formula & space group & case & functional & remark & result & observed \\
\hline
Ni$_2$Si & #189 & - & MACE-MPA-0 (machine-learned potential) & - & modulus of rigidity (Hill average) 75.14 GPa; VRH Young's modulus 199.7 GPa; elastic stiffness c11 311.8 GPa; elastic stiffness c12 165.5 GPa; elastic stiffness c13 160.4 GPa; elastic stiffness c33 204.6 GPa & Ni2Si (Pnma): Young's modulus 160.88 GPa \\
Bi$_3$O$_6$Sc & #148 & - & OFR2 & - & theoretical bandgap energy 2.41 eV & - \\
Ca$_2$Si$_2$SrZn$_2$ & #166 & neutral point defect $\mathrm{Sr_{Ca}}$, 28-atom cell, from the pure elements & hybrid DFT (HSE06) & doubtful: it includes the strain energy of another functional's geometry & defect formation enthalpy ΔH$_f$ 0.02 eV & - \\
Al$_6$Fe & #63 & point defect $\mathrm{Ge_{Al}}$ (site 2 of 3), 1 in 24 & r²SCAN+rVV10+SOC & - & density of states within about 0.4 eV of the Fermi energy 0.320 states/eV per atom & - \\
Ag3In & I4/mmm & (100) surface, 6.2 Å film & DFT-PBEsol & - & workfunction 4.25 eV & - \\
Ti3Ru & Fm-3m & (110) surface, 8.8 Å film & hybrid DFT (HSE06) & - & density of states within about 0.2 eV of the Fermi energy 0.474 states/eV per atom; electron spin polarization in an energy window around E$_F$ 22.28 %; maximum spin magnetic moment on a single atom 1.433 μ_B & - \\
rock-salt InAs & Fm-3m & Zr substituting for In, 1 in 16 & DFT-PBEsol & - & density of states within about 0.4 eV of the Fermi energy 0.504 states/eV per atom & - \\
HfMg$_2$O$_4$ & #12 & (100) surface plane, 10.6 Å film & HISS+SOC & - & theoretical direct band gap 6.567 eV & - \\
Ir & - & neutral point defect $\mathrm{Ir_{i}}$, 27-atom cell, from the pure elements & DFT (r2SCAN) & - & defect formation enthalpy ΔH$_f$ 11.34 eV & - \\
CaPd$_2$Sb & #62 & - & hybrid DFT (HSE06) & - & theoretical bandgap energy 0.00 eV & - \\
HNa & #225 & (001) surface plane, 7.2 Å film & DFT (LDA) & - & CBM depth below vacuum 1.19 eV & - \\
LuPdSn & #157 & - & HSE03 & - & density of states within about 0.4 eV of the Fermi energy 0.338 states/eV per atom & - \\
brownmillerite Al$_2$Ca$_2$O$_5$ & - & point defect $\mathrm{Cu_{Ca}}$, 1 in 8 & r²SCAN+D3(BJ) & - & total spin magnetic moment of the cell 1 μ_B; maximum spin magnetic moment on a single atom 0.659 μ_B & - \\
Au$_2$Sc$_2$Zn$_3$ & #12 & - & DFT-PBEsol & - & Debye temperature (elastic) 279.3 K & - \\
ordered Hg$_{0.6}$Zn$_{0.4}$S & #8 & - & DFT (r2SCAN) & - & CBM effective mass 0.09 mₑ & - \\
HfV2O6 & C2/m & (110) surface, 6.5 Å film & DFT-PBEsol & doubtful: the gap is so narrow that the bands may be crossed or inverted & theoretical bandgap energy 0.06 eV & - \\
AlInScY & #216 & - & DFT-PBEsol & - & V/N 22.2 Å^3/atom & - \\
BiIn & #59 & (010) surface plane, 16.9 Å film & hybrid DFT (HSE06) & doubtful: it includes the strain energy of another functional's geometry & surface energy per unit area 0.33 J m-2 & - \\
HgSeTe$_4$Zn$_4$ & #160 & - & Stillinger-Weber (force field) & - & lowest optical phonon frequency at Γ (imaginary shown as negative) 30.62 cm^-1 & - \\
N$_2$Sc$_3$ & #166 & - & DFT (r2SCAN) & - & density of states within about 0.4 eV of the Fermi energy 0.565 states/eV per atom & - \\
SrPdIn4 & P21/m & Au substituting for Pd, 1 in 4 & r²SCAN+rVV10 & - & density of states within about 0.4 eV of the Fermi energy 0.340 states/eV per atom & - \\
GeHf$_2$ & #189 & neutral point defect $\mathrm{H_{i}}$, 27-atom cell, Ge-rich & optPBE-vdW & doubtful: it includes the strain energy of another functional's geometry & defect formation enthalpy ΔH$_f$ -0.49 eV & - \\
ordered Co$_3$Al$_{3.5}$Ga$_{0.5}$ & #6 & - & MACE-MPA-0 (machine-learned potential) & - & V/N 12.9 Å^3/atom & - \\
CuNi$_6$Ru & #123 & neutral point defect $\mathrm{Ni_{Ru}}$, 32-atom cell, from the pure elements & vdW-DF2 & doubtful: it includes the strain energy of another functional's geometry & defect formation enthalpy ΔH$_f$ -0.81 eV & - \\